Computed values

When SrMnF6 in P-31c is calculated with r2SCAN+U, the band gap pressure coefficient is -5.3 meV/GPa, the calculated derivative of the band gap with respect to ln V is 0.10 eV, the calculated volume deformation potential of the minimum direct band gap is 0.06 eV, the normalized volume derivative of the magnetic moment, (V/M)(dM/dV) is 0.02 and the modulus of hydrostatic compression is 17.9 GPa.

When La3Mg2Ga9 in Immm is calculated with r²SCAN, the C44 is 54.0 GPa, the C55 is 52.4 GPa and the C66 is 51.9 GPa.

When K2TlUSe4 in P2/m is calculated with r2SCAN+rVV10, the total magnetic moment per atom is 0.00 Bohr magnetons per atom.

When LaHS in P63/mmc is calculated with r²SCAN, the atomic volume is 18.1 Å3/atom.